Computed values

BaPo [Fm-3m] / HSE06 / energy of formation -1.84 eV per atom
tetragonal LiBO2 / HSE06 / energy of formation -2.49 eV per atom [measured: LiBO2 (P21/c): formation enthalpy -1032.2 kJ/mol (298.15 K)]